When a hydrogen–carbon defect pair (H_i–C_Ge) in diamond-cubic Ge (at the measured lattice, charge -1, atom: Ge with 1 C at 2.05 Å and 3 Ge at 2.46 to 2.50 Å, 2.0 Å from the defect) is calculated with r2SCAN, the net Bader charge on Ge in the ground state is 0.36 e and the Ge Bader charge variation ΔQ with respect to the perfect lattice is 0.36 e.